reaction Al(N(CH3)2)* + H* → Al* + HN(CH3)2* on Al-terminated NiAl(100) by RPBE//rev-vdW-DF2 (remark: the saddle is only one stage's, and another may be higher; DFT didn't follow the whole path) -> activation barrier from the separately adsorbed reactants 1.03 eV